formula & symmetry & system & theory & frequency below which heat is carried (50%) [cm-1] & frequency below which heat is carried (90%) [cm-1] \\
\hline
rhombohedral CsEr6CI12 & R-3, rhombohedral & temperature: 600 K & r²SCAN+rVV10 & 19 & 58 \\